{"formula": "CuMn2InTe4", "sg": "I-42m", "xc": "TASK", "magnetization M [μB per atom]": 0.00}
{"formula": "Rh3Au", "sg": "Pm-3m", "xc": "LDA (VWN)", "magnetization M [μB per atom]": 0.00}
{"formula": "ZnCu4Er", "sg": "F-43m, No. 216", "case": "on the lattice of ScCu4Zn", "xc": "LDA", "magnetization M [μB per atom]": 0.44}
{"formula": "Co2GaTa", "sg": "I4/mmm, No. 139", "xc": "r²SCAN", "magnetization M [μB per atom]": 0.50}
{"formula": "ScCo2Sn", "sg": "Fm-3m", "case": "+3% biaxial strain in the (001) plane", "xc": "PBEsol", "magnetization M [μB per atom]": 0.26, "lab value": "unstrained ScCo2Sn (Fm-3m): saturation moment per atom 0.255 μB (at 4.2 or 5 K)"}
{"formula": "Mn2NbZr", "sg": "P4/mmm, No. 123", "xc": "PBEsol", "magnetization M [μB per atom]": 0.09}
{"formula": "IrV", "sg": "Pm-3m, No. 221", "xc": "LDA", "magnetization M [μB per atom]": 0.54}
{"formula": "CrZrHf2N2", "sg": "Amm2, No. 38", "xc": "HISS", "magnetization M [μB per atom]": 0.39}
{"formula": "B19 TiAu", "sg": "Pmma", "case": "+0.5% biaxial strain in the (001) plane", "xc": "r²SCAN", "magnetization M [μB per atom]": 0.58}
{"formula": "SrEuCu2As2", "sg": "P-3m1", "case": "on the lattice of SrCaCu2As2", "xc": "optB86b-vdW+U", "magnetization M [μB per atom]": 1.17}
{"formula": "ZnFe2NiN", "sg": "P4/mmm, No. 123", "xc": "HSE06", "magnetization M [μB per atom]": 1.07}
{"formula": "MgVI4", "sg": "P2/m", "xc": "LDA", "magnetization M [μB per atom]": 0.50}
{"formula": "Cu8Cr", "sg": "I4/mmm, No. 139", "xc": "HSE06", "magnetization M [μB per atom]": 0.50}
{"formula": "Cr2MnTe4", "sg": "P-1, No. 2", "xc": "vdW-DF2", "magnetization M [μB per atom]": 0.00}
{"formula": "CaCoPtO6", "sg": "P312", "xc": "r2SCAN+rVV10", "magnetization M [μB per atom]": 0.33}
{"formula": "ZnTi2", "sg": "P6_3/mmc, No. 194", "case": "on the lattice of Ti2Al", "xc": "r²SCAN", "remark": "doubtful: the cells may be in different spin or electronic states, so their differences needn't come from the stated change", "magnetization M [μB per atom]": 0.68}
{"formula": "AlMn", "sg": "Pm-3m, No. 221", "case": "+1.6% biaxial strain in the (110) plane", "xc": "rSCAN", "magnetization M [μB per atom]": 1.72}
{"formula": "FeHf4", "sg": "I4/m, No. 87", "case": "at 6 GPa", "xc": "HSE06", "magnetization M [μB per atom]": 0.01}
{"formula": "Mn6GaSn2Si3", "sg": "Cmmm", "xc": "PBEsol", "magnetization M [μB per atom]": 0.76}
{"formula": "Ga2AlCo2Ir", "sg": "I4mm, No. 107", "xc": "PBEsol", "magnetization M [μB per atom]": 0.07}
{"formula": "GaNi2Pd", "sg": "P4/mmm, No. 123", "case": "+1.6% biaxial strain in the (110) plane", "xc": "WC", "magnetization M [μB per atom]": 0.18}
{"formula": "PdCo3Ni2", "sg": "P-6m2, No. 187", "case": "-1% biaxial strain in the (11-20) plane", "xc": "HISS", "remark": "doubtful: the cell isn't fully relaxed", "magnetization M [μB per atom]": 1.33}
{"formula": "Au5Mn", "sg": "P-62m, No. 189", "case": "at 9 GPa", "xc": "HSE06", "magnetization M [μB per atom]": 0.76}
{"formula": "RhHgF6", "sg": "R-3, No. 148", "xc": "r2SCAN+SOC", "magnetization M [μB per atom]": 0.12}
{"formula": "NaMoTl2F6", "sg": "Fm-3m", "case": "+1% biaxial strain in the (111) plane", "xc": "LDA", "magnetization M [μB per atom]": 0.30}
{"formula": "ScNb2Mn3", "sg": "P4/mmm", "case": "at 2 GPa", "xc": "r²SCAN", "remark": "doubtful: the run may have ended in a false, metastable or unconverged electronic or spin state", "magnetization M [μB per atom]": 0.33}
{"formula": "ZnMnHg2S2Se2", "sg": "P1, No. 1", "case": "+3% biaxial strain in the (001) plane", "xc": "M06-SX", "magnetization M [μB per atom]": 0.00}
{"formula": "TiCrSi3C5", "sg": "P3m1, No. 156", "case": "-0.5% biaxial strain in the (0001) plane", "xc": "r2SCAN+rVV10", "magnetization M [μB per atom]": 0.20}
{"formula": "B2 MnZn", "sg": "Pm-3m, No. 221", "xc": "AM05", "magnetization M [μB per atom]": 1.58}
{"formula": "Ni4CoMn", "sg": "Pmm2, No. 25", "xc": "rev-vdW-DF2", "magnetization M [μB per atom]": 1.20}
{"formula": "FeMgF6", "sg": "R-3, No. 148", "xc": "r2SCAN+rVV10", "magnetization M [μB per atom]": 0.50}
{"formula": "AlCo", "sg": "Pmmn, No. 59", "xc": "LDA", "magnetization M [μB per atom]": 0.00}